r2SCAN+rVV10 run on Au2 Sr3 (space group R3̄) finished: K0 = 32 GPa
DFT-r2SCAN run on Ba3InO (space group Pm-3m) finished: net magnetic moment μ = 0.16 μB per atom
r2SCAN+rVV10 run on Ba1 Te4 Tm2 (space group Pnma), (0 0 1) facet finished: surface energy σ = 0.66 J/m^2
DFT-HSE06 run on Mg56 N48 Si7 Te1 (space group F222) finished: theoretical E_gap with SO coupling = 0.58 eV
r2SCAN+rVV10 run on O6 Re2 Sc1 (space group P2₁/c), (1 1 1̄) facet finished: surface energy σ = 1.73 J/m^2
r2SCANh run on Ga24 Ge5 O48 Zr1 (space group P2/m) finished: theoretical E_gap with SO coupling = 4.12 eV, theoretical density = 5.65 g/cc, energy above the lowest-energy combination of other phases = 15 meV per atom
DFT-r2SCAN run on K2 O7 Sr1 Ta2 (space group I4/mmm), (0 0 1) facet finished: surface energy σ = 0.24 J/m^2
DFT-r2SCAN run on Gd1 Pb1 Pd1 (space group P6̄2m), (101̄0) facet finished: surface energy σ = 1.02 J/m^2
r2SCAN+rVV10 run on SbTeSe3 (space group P21/m), (10-1) surface (remark: perhaps lowered by a distortion) finished: surface energy σ = 0.21 J/m^2
DFT-r2SCAN run on Ga24 Nb7 Sb1 (space group P4/mmm), (0 0 1) facet finished: surface energy σ = 1.01 J/m^2
DFT-HSE06 run on Ge1 Hg2 O4 (space group Pnma) finished: electron complexity factor (HSE06) = 1, HSE06 conduction-band effective mass in the light-mass direction = 0.18 m_e, HSE06 conduction-band effective mass in the heavy-mass direction = 0.27 m_e, minimum vertical separation between the two lowest conduction bands near the CBM (HSE06) = 1.76 eV, assured Fermi surface complexity factor for electrons from HSE06 = 1, assured electron density-of-states effective mass (HSE06) = 0.22 m_e
DFT-r2SCAN run on Ca7MgTa32O88 (space group P312) finished: volume per atom = 12.8 Å³/atom
DFT-r2SCAN run on Pb3 Pd2 Tl1 (space group Fmm2), (0 1 0) facet finished: surface energy σ = 0.49 J/m^2
r2SCAN+rVV10 run on S2 Sc3 Se1 (space group Immm) finished: ΔEf = -2.04 eV atom⁻¹
the study of adsorption in HSE06+D4 (starting from r2SCAN's structures) run on Ba1 Co1 O2 (space group P3₁21), (011̄2) facet finished: energy of adsorption of hydrogen from D4-corrected HSE06 = -0.23 eV
DFT-r2SCAN run on Hf5 N4 (space group P3̄m1), no spin finished: K0 = 245 GPa
optB86b-vdW run on Fe2P-type Pt2Ge (space group P-62m) finished: theoretical density = 16.48 g/cc, energy above the lowest-energy combination of other phases = 30 meV per atom, density of states at the Fermi level = 0.20 per eV per atom
r2SCAN+rVV10 run on Al3 La2 Pd4 (space group Cmce) finished: theoretical density = 7.60 g/cc, energy above the lowest-energy combination of other phases = 27 meV per atom, E_coh = 5.02 eV atom⁻¹, density of states at the Fermi level = 0.62 per eV per atom
DFT-HSE06 run on In5 P3 Te3 (space group Cm) finished: theoretical band gap = 1.03 eV
DFT-HSE06 run on LaLuTa2(PO4)4(SO4)2 (space group P1) finished: net magnetic moment μ = 0.00 μB per atom
r2SCAN+rVV10 run on B2 Be1 Na2 O5 (space group C2/c) finished: theoretical density = 2.60 g/cc, energy above the lowest-energy combination of other phases = -10 meV per atom, E_coh = 5.87 eV atom⁻¹
DFT-HSE06 run on PdSO₃ (palladium sulfite) (space group P2₁/m) finished: theoretical minimum vertical gap between the valence and conduction bands = 2.70 eV
DFT-PBEsol run on Al1 Li1 Mg1 Pt1 (space group F4̄3m) finished: ΔEf = -0.72 eV atom⁻¹
DFT-r2SCAN run on Al1 Co5 Fe2 (space group Pbam), (2 0 1) facet finished: surface energy σ = 2.42 J/m^2